In2AgZn [Fm-3m] was studied in r²SCAN (remark: without LO-TO splitting), where its highest optical phonon frequency at Γ equals 93 cm⁻¹.
Within GGA-PBEsol, MgZnTe2 [Pmn21] (remark: without LO-TO splitting) is found to have a highest optical phonon frequency at Γ of 267 cm⁻¹.
Within PET-OMat-S (machine-learned potential), PbGe3SeSTe2 [Pm] (remark: without LO-TO splitting) is found to have a highest optical phonon frequency at Γ of 249 cm⁻¹.
Within MACE-MPA-0 (machine-learned potential), Co4GeSi3 [R3] (+1.5% uniaxial strain along [0001], other dimensions held) (remark: without LO-TO splitting) is found to have a highest optical phonon frequency at Γ of 393 cm⁻¹.